Simulation summary

Q: What does LAK on r²SCAN geometries give for InGaZnO4 (R3m) with Sn on 6.25% of the Zn sites (7.7×10²⁰ cm⁻³) (crystal with Ga and Zn in separate layers, periodic array of neutral dopants, at the undoped r2SCAN lattice, no spin-orbit coupling) (remark: not checked against measurements; the Fermi level is uncertain)?
A: The Fermi level above the conduction band edge is 1.375 eV.

Q: What does r2SCAN meta-GGA give for the 13 O atoms (those within 4 Å of the defect) at an O vacancy (charge 0; the missing O was bonded to 3 Ga; nearest metals Ga at 2.1 Å, Ga at 2.1 Å, Ga at 2.3 Å, Ga at 3.0 Å and Ga at 3.2 Å) in Ga2O3 in the amorphous state (remark: not checked against measurements; a learned potential made the glass)?
A: The mean initial-state O 1s binding-energy shift (relative to the same atoms without the defect) is 0.08 eV.

Task: estimate the r2SCAN meta-GGA result for an O atom (bonded to 3 Ga; 3.33 Å from the defect) at an O vacancy (charge +2; the missing O was bonded to 1 In and 2 Ga; nearest metals Ga at 2.6 Å, In at 2.6 Å, Ga at 2.8 Å, Ga at 3.0 Å and Ga at 3.2 Å) in amorphous indium gallium zinc oxide with an atomic ratio of In:Ga:Zn = 1:4:1 (remark: not checked against measurements; a learned potential made the glass; without the cell's charged background, about 0.2 eV higher per unit of positive charge; with the core hole its sign may differ).
Answer: initial-state O 1s binding-energy shift (relative to its element's mean in the defect-free film) -0.27 eV and initial-state O 1s binding-energy shift (relative to the same atom without the defect) 0.14 eV

Task: estimate the r2SCAN meta-GGA result for AlAs (F-43m) with Se on 6.25% of the As sites (1.4×10²¹ cm⁻³) (periodic array of neutral dopants, at the undoped r2SCAN lattice, no spin-orbit coupling) (remark: not checked against measurements).
Answer: Fermi level above the conduction band edge (undoped host with as many electrons in jellium) 0.490 eV